B₂ErIr₃ in P6/mmm, No. 191, electrons by HSE06 hybrid DFT => 300 K Seebeck coefficient when doped to 1e+18 carriers per cubic centimeter -4 μV/K, 300 K Seebeck coefficient when doped to 1e+19 carriers per cubic centimeter -4 μV/K, 300 K Seebeck coefficient when doped to 1e+20 carriers per cubic centimeter -4 μV/K, 300 K Seebeck coefficient when doped to 1e+21 carriers per cubic centimeter -4 μV/K
BaO₁₀Sc₂Si₃ in P2₁/m, No. 11, electrons by HSE06 + spin-orbit coupling (remark: The electrons are so heavy that they may hop rather than move in bands, which the calculation assumes) => 300 K Seebeck coefficient when doped to 1e+18 carriers per cubic centimeter -781 μV/K, 300 K Seebeck coefficient when doped to 1e+19 carriers per cubic centimeter -583 μV/K, 300 K Seebeck coefficient when doped to 1e+20 carriers per cubic centimeter -385 μV/K, 300 K Seebeck coefficient when doped to 1e+21 carriers per cubic centimeter -193 μV/K
Cu2MgSnSe4 in P-42m, holes by HSE06 + spin-orbit coupling => 300 K Seebeck coefficient when doped to 1e+18 carriers per cubic centimeter 509 μV/K, 300 K Seebeck coefficient when doped to 1e+19 carriers per cubic centimeter 314 μV/K, 300 K Seebeck coefficient when doped to 1e+20 carriers per cubic centimeter 143 μV/K, 300 K Seebeck coefficient when doped to 1e+21 carriers per cubic centimeter 60 μV/K
6H-ZnS in P63mc, holes by HSE06 + spin-orbit coupling => 300 K Seebeck coefficient when doped to 1e+18 carriers per cubic centimeter 547 μV/K, 300 K Seebeck coefficient when doped to 1e+19 carriers per cubic centimeter 352 μV/K, 300 K Seebeck coefficient when doped to 1e+21 carriers per cubic centimeter 58 μV/K